First-principles data

formula  symmetry  method  volume [Å³/atom]
KCo2ThN2  P42/mcm  r²SCAN  16.9